First-principles data

Crystal, Space group, System, Functional, Remark, Surface energy [J/m2]
In3Ga2P2As3(11-20) surface, "R3m, #160", film thickness 4.1 Å, PET-OMAD-S (machine-learned potential), -, 0.53
Nb2AsP(100) surface, "Pmm2, #25", film thickness 8.4 Å, optB88-vdW, doubtful: it includes the strain energy of another functional's geometry, 2.43
ZrMoN2, P-6m2, "(11-20) surface, 6.0 Å film", GGA-PBE, doubtful: it includes the strain energy of another functional's geometry, 1.96
Ga2AlAs2Sb(100) surface, "I-4m2, #119", film thickness 8.4 Å, vdW-DF-cx, doubtful: it includes the strain energy of another functional's geometry, 0.74
theta-Al2Cu(101) surface, "I4/mcm, #140", film thickness 7.5 Å, GGA-PBEsol, -, 1.30
NbGa3(100) surface, "I4/mmm, #139", film thickness 7.5 Å, GGA-PBEsol, -, 1.79
CsLiS(11-20) surface, "P63/mmc, #194", film thickness 8.5 Å, GGA-PBEsol, -, 0.34
AuIn(110) surface, "P4/mmm, #123", film thickness 13.4 Å, PBE+rVV10L, doubtful: it includes the strain energy of another functional's geometry, 0.57
NbW2(100) surface, "Fmmm, #69", film thickness 8.0 Å, r²SCAN, doubtful: it includes the strain energy of another functional's geometry, 3.65
HfIrSi2(100) surface, "Pmn21, #31", film thickness 8.1 Å, GGA-PBE, -, 1.43
InGaAl2N4(100) surface, "I-4, #82", film thickness 11.4 Å, GGA-PBEsol, -, 2.63
Cd3F2Br4, I4/mmm, "(100) surface, 11.9 Å film", PET-MAD-S 1.6 (machine-learned potential), -, 0.17
magnesium metasilicate (MgSiO3), "C2/m, #12", "(001) slab, film thickness 5.6 Å", GGA-PBE, -, 1.17
Ni2CuZn3(110) surface, "P4/mmm, #123", film thickness 7.6 Å, MACE-MPA-0 (machine-learned potential), -, 1.37
Mg2Ag, I4/mmm, "(001) surface, 10.1 Å film", GGA-PBEsol, -, 0.79
W2Mo(100) surface, "Cmmm, #65", film thickness 9.0 Å, GGA-PBEsol, doubtful: it includes the strain energy of another functional's geometry, 3.45
VCoNiSi6(100) surface, "I4mm, #107", film thickness 3.6 Å, r²SCAN, doubtful: it includes the strain energy of another functional's geometry, 1.59
LiMg2Sn(010) surface, "Cm, #8", film thickness 9.7 Å, PET-OMat-S (machine-learned potential), -, 0.48
WPSb(010) surface, "Cmc21, #36", film thickness 18.1 Å, r²SCAN+rVV10, doubtful: it includes the strain energy of another functional's geometry, 1.26
Ag2HgSiTe4(100) surface, "I-42m, #121", film thickness 12.6 Å, PET-MAD-S 1.6 (machine-learned potential), -, 0.36
zinc-blende CdTe, F-43m, "(110) surface, 9.4 Å film", GGA-PBE, -, 0.20
orthorhombic rhodium germanide(100) surface, -, film thickness 11.4 Å, GGA-PBE, -, 1.88
monoclinic sodium hydroxide(110) surface, -, film thickness 9.4 Å, DFT-LDA, doubtful: it includes the strain energy of another functional's geometry, 0.28
tetragonal WSi2, I4/mmm, "(001) surface, 15.6 Å film", WC, doubtful: it includes the strain energy of another functional's geometry, 2.71